Simulation summary

baddeleyite TiO2, uniaxial [010] strain of +3%, laterally clamped by GLLB-SC => calculated band gap 4.30 eV; vs expt.: unstrained TiO2 (phase not stated): band gap = 3.2 eV (bulk)
trigonal Nb1 Pt4 Se8 Te2 (P3m1) by HSE06+D3(BJ) => calculated band gap 0.00 eV
Ga5Al3TeSe7 (P3m1), -2.25% biaxial strain in the (0001) plane by r2SCAN+D3(BJ) => calculated band gap 0.44 eV
tetragonal Mo1 Rh6 Sn1 (P4/mmm), +2% biaxial strain parallel to (001) by LDA => calculated band gap 0.00 eV
cubic Al2 Cu1 O4 (Fd-3m), uniaxial strain ε = +1% along [001] by PBEsol => calculated band gap 0.00 eV
Zn2SO4 (P2/c) by r2SCAN+D3(BJ) => calculated band gap 3.05 eV
monoclinic Al2 Ga1 Se3 (C2/m), in the unit cell of GaAl2Te3 by r2SCAN-L => calculated band gap 1.36 eV
orthorhombic ordered Hf0.5Zr0.5OSe (Pmm2) by PBEsol => calculated band gap 0.65 eV
tetragonal Ag1 Ti2 (I4/mmm), uniaxial strain ε = -0.75% along [001] by HSE06 => calculated band gap 0.00 eV
orthorhombic Bi2 Fr9 Sb1 (Immm), -2.25% (010) biaxial strain, out-of-plane dimension fixed by r2SCAN+D4 => calculated band gap 0.31 eV
C4H7BrINTe2 (Cc), at 3 GPa by DD-r2SCANH => calculated band gap 2.84 eV
rhombohedral ordered HfGa0.5Al1.5 (R-3m) by HSE06 => calculated band gap 0.00 eV
orthorhombic perovskite LaMnO3 by HSE06 => calculated band gap 0.00 eV; vs expt.: band gap = 1.1 eV (approximate, p-type)
orthorhombic Ag1 Al2 Ni6 (Fmmm) by PBEsol => calculated band gap 0.00 eV
rhombohedral Cd1 Gd3 O1 (R-3m) by HISS => calculated band gap 0.00 eV
SrSnS2 (Amm2) by HSE06 => calculated band gap 0.68 eV
Cd2LaInSi (I4mm), on the lattice of Mg2LaInSi by HSE06 => calculated band gap 0.00 eV
monoclinic Cu4 Re1 Se1 Te3 (Cm), in the unit cell of Cu4MnTe3Se by HSE06 => calculated band gap 0.00 eV
cubic Al1 Ir1 Mg1 Ti1 (F-43m) by HSE06 => calculated band gap 1.66 eV
PbZrSi2O7 (C2), on the lattice of CaZrSi2O7 by evGW0@PBEsol => calculated band gap 5.64 eV
monoclinic C10H10F6IN2P (C2/m) by r2SCAN+D3(BJ) => calculated band gap 3.83 eV
hexagonal Sn1 Te2 (P63mc), uniaxial strain ε = +1.5% along [0001] by HSE06+D3(BJ) => calculated band gap 0.00 eV
SrHgF4 (Cmcm) by HSE06 => calculated band gap 3.42 eV
rhombohedral ordered In0.4Ga0.6P0.8As0.2 (R3m) by rSCAN => calculated band gap 0.63 eV